Simulation summary

S on the P site (S_P) (3-fold site) in Al5BN4P2 (P3m1, trigonal) (1 out of 8) was studied in r²SCAN, where its average DOS within approximately ±0.4 eV of the Fermi level equals 0.146 states/eV per atom. A neutral Pd-on-P antisite (Pd_P) in InPd5P (P4/mmm, tetragonal) (28-atom supercell) was studied in PBE (remark: doubtful), where its average DOS within approximately ±0.4 eV of the Fermi level equals 0.469 states/eV per atom. Within LDA, a neutral native P interstitial (P_i) in InBP2 (R3m, rhombohedral) (28-atom supercell) is found to have an average DOS within approximately ±0.4 eV of the Fermi level of 0.129 states/eV per atom. Within LDA, ZnGePAs (R3m) is found to have an average DOS within approximately ±0.4 eV of the Fermi level of 0.237 states/eV per atom. Cu on the Au site (Cu_Au) (9-fold site) in In6Au4Rb (P-6m2, hexagonal) (doped with 25% copper) was studied in r2SCAN+D3(BJ), where its average DOS within approximately ±0.4 eV of the Fermi level equals 0.320 states/eV per atom. Within rev-vdW-DF2, Zr2HfCN2 (P-3m1, trigonal) is found to have an average DOS within approximately ±0.4 eV of the Fermi level of 0.287 states/eV per atom. Within r2SCAN+SOC, La5Sb3 (P63/mcm, hexagonal) is found to have an average DOS within approximately ±0.4 eV of the Fermi level of 0.935 states/eV per atom. VWO4 (Pc) was studied in WC, where its average DOS within approximately ±0.4 eV of the Fermi level equals 0.431 states/eV per atom, its spin polarization P close to the Fermi level equals 11.67 % and its largest atomic spin magnetic moment equals 1.305 μ_B. Within r²SCAN, Ti4LiNaO8 (F-43m, cubic) is found to have an average DOS within approximately ±0.4 eV of the Fermi level of 0.322 states/eV per atom. W3ReS8 (Pmm2) was studied in vdW-DF-cx, where its average DOS within approximately ±0.4 eV of the Fermi level equals 0.224 states/eV per atom. MoNiP2 (P63/mmc, hexagonal) was studied in LDA, where its average DOS within approximately ±0.4 eV of the Fermi level equals 0.347 states/eV per atom. Within PBEsol, GeSi9C4 (Cm, monoclinic) (remark: doubtful: it relaxed to a cell whose proportions differ from the given one's by over 8%) is found to have an average DOS within approximately ±0.4 eV of the Fermi level of 0.146 states/eV per atom. Within SCAN, Ti3B2Si (P63/mmc, hexagonal) is found to have an average DOS within approximately ±0.4 eV of the Fermi level of 0.535 states/eV per atom. Fe on the Cu site (Fe_Cu) (site 1 of 5) in ZnCu7 (P2/m, monoclinic) (1 out of 28) was studied in r²SCAN, where its average DOS within approximately ±0.4 eV of the Fermi level equals 0.326 states/eV per atom, its spin polarization P close to the Fermi level equals -9.91 %, its total spin magnetic moment of the cell equals 2.734 μ_B and its largest atomic spin magnetic moment equals 2.782 μ_B. Ga on the Si site (Ga_Si) (site 5 of 7) in Sn2Ge3Si7 (P3m1, trigonal) (1 out of 21) was studied in PBE, where its average DOS within approximately ±0.4 eV of the Fermi level equals 0.083 states/eV per atom. Within PBE+D4, Cd on the In site (Cd_In) (next to 12 In) in In3Ag4Au (P-6m2, hexagonal) (1 out of 12) (remark: doubtful) is found to have an average DOS within approximately ±0.4 eV of the Fermi level of 0.305 states/eV per atom. Within WC, Sn2CuAgNi4 (R-3m, rhombohedral) is found to have an average DOS within approximately ±0.4 eV of the Fermi level of 0.581 states/eV per atom. Within PBE, NiMnCoCu (P4mm, tetragonal) is found to have an average DOS within approximately ±0.4 eV of the Fermi level of 0.987 states/eV per atom, a spin polarization P close to the Fermi level of 14.17 % and a largest atomic spin magnetic moment of 2.580 μ_B. Within AM05, Zn on the Co site (Zn_Co) (next to 4 Co, 4 Ni and 4 Pt) in Ni3Pt2Co3 (P4mm, tetragonal) (doped with 8.33% zinc) is found to have an average DOS within approximately ±0.4 eV of the Fermi level of 1.248 states/eV per atom, a spin polarization P close to the Fermi level of -52.88 %, a total spin magnetic moment of the cell of 29.87 μ_B and a largest atomic spin magnetic moment of 1.812 μ_B. A neutral Sn vacancy (next to 6 Ca and 3 Cd) in CaCdSn (P31m) (27-atom cell) was studied in PBEsol, where its average DOS within approximately ±0.4 eV of the Fermi level equals 0.240 states/eV per atom. Within PBE, MnCo2Ge (Fm-3m) is found to have an average DOS within approximately ±0.4 eV of the Fermi level of 0.373 states/eV per atom, a spin polarization P close to the Fermi level of 68.25 % and a largest atomic spin magnetic moment of 2.937 μ_B. Measurements on MnCo2Ge (Fm-3m) find an ordered moment of 3.6 μB (L21, for Mn). A neutral K vacancy (V_K) in Cu4KS3 (P4/mmm, tetragonal) (32-atom supercell) was studied in LAK, where its average DOS within approximately ±0.4 eV of the Fermi level equals 0.564 states/eV per atom. Within PBE, ZrCS(010) surface (C2/m, monoclinic) (slab thickness = 5.4 Å) is found to have an average DOS within approximately ±0.4 eV of the Fermi level of 0.615 states/eV per atom. Within PBEsol, a neutral native Hf interstitial (Hf_i) in BiPtHf (I4mm, tetragonal) (27-atom supercell) is found to have an average DOS within approximately ±0.4 eV of the Fermi level of 0.617 states/eV per atom.